First-principles data

| Formula | Symmetry | Case | experimental value | Theory | Remark | Calculated energy band gap [eV] |
|---|---|---|---|---|---|---|
| TiTa2NbO8 | Cmmm | at 4 GPa | - | revPBE | - | 0.00 |
| monoclinic AuInCl4 | C2/m, no. 12 | - | - | WC | - | 0.80 |
| cubic ZrSiO4 | F-43m, no. 216 | - | ZrSiO4 (body-centred tetragonal, I41/amd): band gap = 6.5 eV (approximate experimental value) | HSE06@PBE | - | 6.45 |
| hexagonal K3Mo2O7I | P63/mmc, no. 194 | - | - | HSE03 | - | 3.63 |
| PbO | - | atomically thin sheet, in-plane uniaxial ε = -1.5%, ⊥ shortest lattice translation | - | rSCAN | - | 2.88 |
| hexagonal AuScO2 | P63/mmc, no. 194 | (0001) plane strained biaxially by +3% | - | HSE06 | doubtful: the step to a band edge, which was taken from another method's bands, may not hold here | 3.29 |
| LiCuAsCl | Pmmn | - | - | r2SCAN+SOC | - | 0.00 |
| CoPdSi4 | R-3m | -2% uniaxial strain along [0001] | - | r2SCAN | - | 0.00 |